DFT results

Formula, Symmetry, System, Method, Remark, Result
ordered MnTe0.5Se0.5, P3m1, spins ferromagnetic, DFT-PBE, -, highest spin moment of any atom 4.229 μ_B
Ge2Al2O5, P-3m1, -, MACE-MPA-0 (machine-learned potential), doubtful: it includes the strain energy of another functional's geometry, formation enthalpy -1.91 eV/atom
CaMnPBr, Pmm2, on the lattice of CaMnAsBr, DFT-PBEsol, -, density of states within about 0.2 eV of the Fermi energy 0.203 states/eV per atom; Fermi velocity averaged over the Fermi surface 2.485 10⁵ m/s; spin polarization near the Fermi level -22.25 %; highest spin moment of any atom 4.277 μ_B
WSSe, -, "sheet, +1% biaxial strain in its plane", Stillinger-Weber (force field), -, lowest zone-center optical phonon frequency (negative if imaginary) 201.0 cm^-1